Computed values

Tl₂SnO₃ (Pnma, No. 62), neutral Liᵢ, supercell of 48 atoms by EV93 -> calculated maximum gap around the Fermi energy 1.405 eV, calculated energy of the lowest unoccupied state relative to the highest occupied state 0.000 eV
Ga₂PSb (I4̄2d, No. 122), S_P, 1 of 10 replaced by rev-vdW-DF2 -> calculated maximum gap around the Fermi energy 0.508 eV, calculated energy of the lowest unoccupied state relative to the highest occupied state 0.000 eV
RbMgBi (P4/nmm, No. 129), Sb_Bi, 1 of 8 replaced by HSE -> calculated maximum gap around the Fermi energy 0.977 eV, calculated energy of the lowest unoccupied state relative to the highest occupied state 0.977 eV
Sn₃PtS₇Te (R3m, No. 160), Cr_Pt, 1 of 4 replaced by r2SCAN+rVV10 (remark: doubtful: the moment doesn't fit the electron count, so bands are partly filled on this k-mesh) -> calculated maximum gap around the Fermi energy 0.358 eV, calculated energy of the lowest unoccupied state relative to the highest occupied state 0.000 eV
wurtzite BeO (P63mc), Sb substituting for Be, 1 in 24 by DSH (remark: doubtful: the run may have ended in a false, metastable or unconverged electronic or spin state) -> calculated maximum gap around the Fermi energy 2.907 eV, calculated energy of the lowest unoccupied state relative to the highest occupied state 0.000 eV; vs measured: undoped BeO (P63mc): band gap 10.4 eV
Rb2SrSn2Se4 (C2/m) by N12 -> calculated maximum gap around the Fermi energy 0.773 eV, calculated energy of the lowest unoccupied state relative to the highest occupied state 0.773 eV
Ta₂NbVO₁₀ (Amm2, No. 38), neutral v_O (site 2 of 6), supercell of 28 atoms by DD-r2SCANH -> calculated maximum gap around the Fermi energy 3.882 eV, calculated energy of the lowest unoccupied state relative to the highest occupied state 3.882 eV, total magnetic moment per cell 2 μB, maximum spin magnetic moment on a single atom 0.809 μB
Al₂MnWO₈ (Cmmm, No. 65), neutral Al_W, supercell of 48 atoms by HSE -> calculated maximum gap around the Fermi energy 0.777 eV, calculated energy of the lowest unoccupied state relative to the highest occupied state 0.000 eV, total magnetic moment per cell 9 μB, maximum spin magnetic moment on a single atom 2.925 μB
CaAl2O4 (P21/m), Br substituting for O (site 3 of 4), 1 in 16 by HSE -> calculated maximum gap around the Fermi energy 4.899 eV, calculated energy of the lowest unoccupied state relative to the highest occupied state 1.391 eV, total magnetic moment per cell 1 μB, maximum spin magnetic moment on a single atom 0.110 μB
HgTeSe₂ (C2/m, No. 12), neutral V_Te, supercell of 36 atoms by rVV10 -> calculated maximum gap around the Fermi energy 0.250 eV, calculated energy of the lowest unoccupied state relative to the highest occupied state 0.000 eV
Y₁₅RuO₂₄ (R3̄, No. 148) by r2SCAN+rVV10 -> calculated maximum gap around the Fermi energy 1.673 eV, calculated energy of the lowest unoccupied state relative to the highest occupied state 0.000 eV
BaTa₂As₂O₁₁ (R3̄m, No. 166), Nb_Ta, 25% Nb-doped by r2SCAN+D3(BJ) -> calculated maximum gap around the Fermi energy 2.922 eV, calculated energy of the lowest unoccupied state relative to the highest occupied state 2.922 eV